compound & space group & case & functional & remark & result & experiment \\
\hline
CdZnSSe & P3m1 & +1.2% uniaxial strain along [0001] & LAK & - & hole effective mass (harmonic mean over directions) 0.429 mₑ & - \\
NbZr3O8 & I4/mmm & at 4.5 GPa & r2SCAN meta-GGA & - & near-Fermi-level density of states (DOS, window half-width ≈ 0.4 eV) 0.335 states/eV per atom & - \\
Zr3Sn3N8 & R-3m, no. 166 & - & PET-OMat-S (machine-learned potential) & - & shear modulus (VRH average) 83.73 GPa; Young's modulus (Voigt–Reuss–Hill average) 216.1 GPa; elastic modulus C11 292.7 GPa; elastic modulus C12 120.9 GPa; elastic modulus C13 104.9 GPa; elastic modulus C33 299.1 GPa & - \\
CaZnO2 & C2/m & - & MACE-MPA-0 (machine-learned potential) & - & cell volume per atom 12.2 A^3/atom & - \\
MnTe & P63/mmc, no. 194 & - & PW91 & doubtful & near-Fermi-level density of states (DOS, window half-width ≈ 0.2 eV) 0.458 states/eV per atom & - \\
Mg3MnO4 & C2/m & - & rigid-ion Morse (force field) & - & shear modulus (VRH average) 93.32 GPa; Young's modulus (Voigt–Reuss–Hill average) 233.5 GPa & - \\
Ni2SiO4 spinel & - & spins ferromagnetic & DFT-LDA & - & net magnetization 0.57 μB/atom & - \\
WTe2 & - & freestanding sheet, +0.8% biaxial strain in its plane & CHGNet 0.3.0 (machine-learned potential) & without LO-TO splitting & highest optical phonon frequency at Γ 177 cm⁻¹ & - \\
RuIrCuNi & P4mm, no. 99 & - & SevenNet-l3i5 (machine-learned potential) & - & shear modulus (VRH average) 81.71 GPa; Young's modulus (Voigt–Reuss–Hill average) 220.3 GPa; elastic modulus C11 403.3 GPa; elastic modulus C12 181.7 GPa; elastic modulus C13 210.9 GPa; elastic modulus C33 241.3 GPa & - \\
WMoO6 & Pmma, no. 51 & +1.2% shear strain between [100] and [001] & DFT (PBE) & - & E(ε) − E(0) 0.314 meV/atom; σ_shear 0.572 GPa & - \\
Y2Sc3InAs6 & Cm & - & DFT (PBE) & - & cell volume per atom 22.7 A^3/atom & - \\
Li3Hg & Fm-3m & +0.8% biaxial strain in the (110) plane & revPBE+D3(BJ) & - & near-Fermi-level density of states (DOS, window half-width ≈ 0.2 eV) 0.413 states/eV per atom; Fermi velocity averaged over the Fermi surface 7.966 10⁵ m/s & - \\
Ga3AlAsP2Sb & Amm2, no. 38 & - & r2SCAN meta-GGA & - & enthalpy of formation -0.45 eV/atom & - \\
pyrite-type RuS2 & - & - & DFT (PBE) & - & calculated bandgap 0.54 eV & band gap 1.4 eV \\
MoSeTe & P63mc, no. 186 & at 4 GPa & GW (G0W0@LDA) & doubtful & calculated bandgap 0.69 eV & - \\
Al2TaNbO8 & Cm & - & SevenNet-l3i5 (machine-learned potential) & - & shear modulus (VRH average) 71.75 GPa; Young's modulus (Voigt–Reuss–Hill average) 189.5 GPa; Hill-averaged Poisson ratio 0.321; polycrystalline longitudinal sound velocity 7.244 km/s; S-wave velocity of the polycrystalline material 3.720 km/s; Debye temperature from elastic constants 539.4 K & - \\
Mo2Co & Fm-3m, no. 225 & - & DFT (PBEsol) & - & near-Fermi-level density of states (DOS, window half-width ≈ 0.2 eV) 1.252 states/eV per atom; Fermi velocity averaged over the Fermi surface 3.437 10⁵ m/s & - \\
karrooite (MgTi2O5) & - & +2% biaxial strain in the (100) plane, other dimensions held & r2SCAN meta-GGA & doubtful & hole effective mass (harmonic mean over directions) 1.152 mₑ & - \\
ReO3-type FeF3 & Pm-3m, no. 221 & -0.8% biaxial strain in the (001) plane & r2SCAN meta-GGA & - & net magnetization 1.25 μB/atom & - \\
GaAl2PAs2 & P3m1, no. 156 & +1% uniaxial strain along [0001] & DFT (PBEsol) & doubtful & εs 12.4 & - \\
GeSc2S2Te2 & I-4m2, no. 119 & - & DFT (PBE) & - & hole effective mass (harmonic mean over directions) 0.264 mₑ & - \\
PtNiGeSi & Pmn21, no. 31 & +2.25% shear strain between [100] and [010] & DFT-LDA & - & N(EF) 0.313 states/eV per atom & - \\
MoSSe & - & freestanding sheet, on the lattice of ZrSSe & DFT (PBE) & doubtful & E_vac − EF 5.58 eV & - \\
NaLaTi2O6 & P4/mmm, no. 123 & - & DFT (PBE) & doubtful: it includes the strain energy of another functional's geometry & enthalpy of formation -3.01 eV/atom & - \\